Simulation summary

CoSi (space group P213), N trapped at a vacancy of Co; PBEsol on rescaled r2SCAN geometries (remark: not checked against measurements); log10 of the vacancy concentration per host atom required to trap 50% of the N at 100 °C: -11.8; log10 of the vacancy concentration per host atom required to trap 50% of the N at 400 °C: -6.7; log10 of the vacancy concentration per host atom required to trap 50% of the N at 800 °C: -4.4
TiB2 (titanium diboride) (space group No. 191), V_B–N complex; r2SCAN+rVV10 on rescaled r2SCAN geometries (remark: not checked against measurements); log10 of the vacancy concentration per host atom required to trap 50% of the N at 100 °C: -67.9; log10 of the vacancy concentration per host atom required to trap 50% of the N at 400 °C: -37.6; log10 of the vacancy concentration per host atom required to trap 50% of the N at 800 °C: -23.5
Ta2C (ditantalum carbide) (space group No. 164), V_Ta–N complex; DFT (r2SCAN) (remark: not checked against measurements); log10 of the vacancy concentration per host atom required to trap 50% of the N at 100 °C: -18.0; log10 of the vacancy concentration per host atom required to trap 50% of the N at 400 °C: -10.4; log10 of the vacancy concentration per host atom required to trap 50% of the N at 800 °C: -6.9